DFT results

crystal	space group	case	functional	result
Lu$_{2}$HgS$_{4}$	No. 227	-	HSEsol	calculated VBM–CBM gap 1.17 eV
ScNbGa$_{2}$(110) surface	No. 123	slab thickness = 10.2 Å	PBEsol	average DOS within approximately ±0.2 eV of the Fermi level 0.727 states/eV per atom